DFT results

NiAl (Pm-3m, no. 221), fully relaxed (110)[1-11] shear deformation by RPBE => true stress in shear at 21% strain 6.41 GPa, true stress in shear at 24.5% strain 7.11 GPa, true stress in shear at 28% strain 7.70 GPa, true stress in shear at 31.5% strain 7.99 GPa, true stress in shear at 35% strain 8.10 GPa, true stress in shear at 36.8% strain 7.95 GPa
TaAl3 (I4/mmm, no. 139), D022 structure, in shear on (010) along [100], other stresses relaxed by RPBE => true stress in shear at 1.4% strain 1.78 GPa, true stress in shear at 3.5% strain 4.42 GPa, true stress in shear at 7% strain 8.64 GPa, true stress in shear at 10.5% strain 12.5 GPa, true stress in shear at 14% strain 15.8 GPa, true stress in shear at 17.5% strain 18.5 GPa
RuAl (Pm-3m), in shear on (110) along [001], other stresses relaxed by RPBE => true stress in shear at 1.4% strain 1.67 GPa, true stress in shear at 3.5% strain 4.14 GPa, true stress in shear at 7% strain 7.99 GPa, true stress in shear at 10.5% strain 11.3 GPa, true stress in shear at 14% strain 13.7 GPa, true stress in shear at 17.5% strain 15.4 GPa
GaN (P63mc, no. 186), WZ phase, relaxed shear along [1-100] on (0001), constant P = −2 GPa, τ and γ referenced to the hydrostatic state by DFT (PBEsol) => true stress in shear at 1.4% strain 1.28 GPa, true stress in shear at 3.5% strain 3.18 GPa, true stress in shear at 7% strain 6.24 GPa, true stress in shear at 10.5% strain 9.12 GPa, true stress in shear at 14% strain 11.7 GPa, true stress in shear at 17.5% strain 14.1 GPa
SiO2 (P3121), α-quartz structure, in shear on (01-11) along [-12-1-3], other stresses relaxed by r2SCAN meta-GGA (remark: the indices depend on the axes' setting, which may be turned 180° about c from the usual one) => true stress in shear at 21% strain 6.90 GPa, true stress in shear at 24.5% strain 8.47 GPa, true stress in shear at 28% strain 10.2 GPa, true stress in shear at 31.5% strain 11.7 GPa, true stress in shear at 35% strain 13.3 GPa, true stress in shear at 38.5% strain 14.6 GPa
TaN (P-6m2), WC-type structure, in shear on (10-10) along [-12-10], other stresses relaxed by RPBE => true stress in shear at 21% strain 37.2 GPa, true stress in shear at 24.5% strain 39.6 GPa, true stress in shear at 28% strain 40.4 GPa, true stress in shear at 31.5% strain 39.4 GPa
ZnO (P63mc), wurtzite structure, in shear on (11-22) along [-1-123], other stresses relaxed by DFT (PBEsol) => true stress in shear at 21% strain 7.32 GPa, true stress in shear at 24.5% strain 7.45 GPa, true stress in shear at 26.2% strain 7.30 GPa, true stress in shear at 28% strain 6.97 GPa
NiSi (Pnma), MnP-type structure, axes b < a < c, in shear on (100) along [010], other stresses relaxed by DFT (PBEsol) (remark: not well converged with the k-mesh, so an early peak may not be real) => true stress in shear at 1.4% strain 1.95 GPa, true stress in shear at 3.5% strain 4.82 GPa, true stress in shear at 7% strain 9.36 GPa, true stress in shear at 8.8% strain 11.4 GPa, true stress in shear at 10.5% strain 13.2 GPa, true stress in shear at 11.1% strain 12.8 GPa
GaAs (F-43m, no. 216), relaxed (111)[11-2] shear, constant hydrostatic P = 8 GPa, stress and strain measured from the pressurized state by r2SCAN meta-GGA => true stress in shear at 21% strain 5.20 GPa, true stress in shear at 24.5% strain 5.38 GPa, true stress in shear at 28% strain 5.42 GPa, true stress in shear at 31.5% strain 5.37 GPa, true stress in shear at 35% strain 5.20 GPa
MoSi2 (I4/mmm, no. 139), C11b-type structure, fully relaxed shear deformation in the (001)[110] system by r2SCAN meta-GGA => true stress in shear at 21% strain 35.5 GPa, true stress in shear at 24.5% strain 36.5 GPa, true stress in shear at 26.2% strain 35.9 GPa, true stress in shear at 28% strain 32.1 GPa
Ge (Fd-3m, no. 227), ordered substitutional alloy with Mg occupying 1/16 of the Ge sites, F-43m Ge15Mg cell, zero net charge, (111)[11-2] shear deformation with all other strains free to relax by r2SCAN meta-GGA => true stress in shear at 21% strain 4.42 GPa, true stress in shear at 24.5% strain 4.65 GPa, true stress in shear at 25.8% strain 4.66 GPa, true stress in shear at 28% strain 4.62 GPa, true stress in shear at 31.5% strain 4.54 GPa
CdTe (F-43m, no. 216), fully relaxed (111)[11-2] shear deformation by r2SCAN meta-GGA => true stress in shear at 21% strain 1.42 GPa, true stress in shear at 24.5% strain 1.53 GPa, true stress in shear at 28% strain 1.62 GPa, true stress in shear at 31.5% strain 1.70 GPa, true stress in shear at 35% strain 1.78 GPa, true stress in shear at 38.5% strain 1.87 GPa
ZrO2 (P42/nmc, no. 137), tetragonal structure, in shear on (011) along [100], other stresses relaxed by r2SCAN meta-GGA => true stress in shear at 5.2% strain -0.53 GPa, true stress in shear at 7% strain -2.67 GPa
ZrB2 (P6/mmm, no. 191), AlB2 prototype, fully relaxed shear in the (11-22)[-1-123] slip system by RPBE => true stress in shear at 1.4% strain 2.49 GPa, true stress in shear at 3.5% strain 6.22 GPa, true stress in shear at 7% strain 12.4 GPa, true stress in shear at 10.5% strain 18.3 GPa, true stress in shear at 14% strain 23.8 GPa, true stress in shear at 17.5% strain 28.7 GPa
PtAl2 (Fm-3m, no. 225), C1 fluorite lattice, fully relaxed shear along [100] on the (001) plane by RPBE => true stress in shear at 1.4% strain 0.64 GPa, true stress in shear at 3.5% strain 1.50 GPa, true stress in shear at 7% strain 2.43 GPa, true stress in shear at 8.8% strain 2.85 GPa
CoSi2 (Fm-3m), fluorite-type structure, in shear on (001) along [110], other stresses relaxed by r2SCAN meta-GGA (remark: the structure may change to another form before the highest stress; past the first instability in r2SCAN) => true stress in shear at 14.9% strain 10.8 GPa, true stress in shear at 15.8% strain 10.8 GPa, true stress in shear at 17.5% strain 12.5 GPa, true stress in shear at 21% strain 16.5 GPa, true stress in shear at 24.5% strain 20.5 GPa, true stress in shear at 28% strain 23.9 GPa